{"formula": "Al13Os4", "sg": "C2/m, monoclinic", "case": "Ga on the Al site (site 7 of 7), 3.85% Ga-doped", "xc": "r2SCAN meta-GGA", "electronic density of states near the Fermi level (within about 0.4 eV) [states/eV per atom]": 0.229}
{"formula": "TaMo3S6Se2", "sg": "Pm, monoclinic", "case": "neutral S vacancy (site 5 of 6), calculated in a cell of 24 atoms", "xc": "r2SCAN+D3(BJ)-ATM+SOC", "electronic density of states near the Fermi level (within about 0.4 eV) [states/eV per atom]": 0.310}
{"formula": "MnCoGe2", "sg": "P6/mmm, hexagonal", "xc": "DFT (PBE)", "electronic density of states near the Fermi level (within about 0.4 eV) [states/eV per atom]": 0.656, "near-E_F spin polarization [%]": 11.38, "maximum spin magnetic moment on a single atom [Bohr magnetons]": 1.805}
{"formula": "Sn3Si5", "sg": "P3m1", "case": "Ga substituting for Si (site 4 of 5), 1 in 20", "xc": "DFT (PBEsol)", "electronic density of states near the Fermi level (within about 0.4 eV) [states/eV per atom]": 0.188}
{"formula": "ZrMoN2", "sg": "P-6m2, hexagonal", "case": "Hf on the Zr site, 11.1% Hf-doped", "xc": "r2SCAN meta-GGA", "electronic density of states near the Fermi level (within about 0.4 eV) [states/eV per atom]": 0.431}
{"formula": "InGaNSb", "sg": "R3m, rhombohedral", "case": "neutral antisite In on the Ga sublattice, calculated in a cell of 28 atoms", "xc": "revTPSS", "electronic density of states near the Fermi level (within about 0.4 eV) [states/eV per atom]": 0.245}
{"formula": "NaCdO2", "sg": "R-3m, rhombohedral", "xc": "r2SCAN meta-GGA", "remark": "doubtful", "electronic density of states near the Fermi level (within about 0.4 eV) [states/eV per atom]": 0.928}
{"formula": "BAlPSb", "sg": "Pmm2, orthorhombic", "case": "neutral Al vacancy, calculated in a cell of 32 atoms", "xc": "r2SCAN meta-GGA", "remark": "doubtful", "electronic density of states near the Fermi level (within about 0.4 eV) [states/eV per atom]": 0.078}
{"formula": "ordered In0.75Ga0.25Te", "sg": "P-1, triclinic", "case": "Zn on the In site (site 1 of 2), 1/12 substitution", "xc": "DFT (PBEsol)", "electronic density of states near the Fermi level (within about 0.4 eV) [states/eV per atom]": 0.383}
{"formula": "Ti6C5N", "sg": "C2/m", "case": "S substituting for C (site 1 of 3), 1 in 15", "xc": "DFT (PBE)", "electronic density of states near the Fermi level (within about 0.4 eV) [states/eV per atom]": 0.235}
{"formula": "Ge5C", "sg": "P-1, triclinic", "xc": "r2SCAN meta-GGA", "electronic density of states near the Fermi level (within about 0.4 eV) [states/eV per atom]": 0.081}
{"formula": "Au5CuSn6", "sg": "P-3m1, trigonal", "xc": "r2SCAN meta-GGA", "remark": "doubtful", "electronic density of states near the Fermi level (within about 0.4 eV) [states/eV per atom]": 0.308}